{"formula": "AuAl2", "sg": "Fm-3m", "case": "free-standing 1.16 nm diameter [110] nanowire, 25 atoms per repeat, as Al16Au9", "xc": "DFT (r2SCAN)", "fractional coordination loss 1 − ⟨Z⟩/Z_bulk of the ideal cut (neighbors within 3.12 Å) [%]": 22, "share of atoms with fewer nearest neighbours than in the bulk (ideal cut) [%]": 72}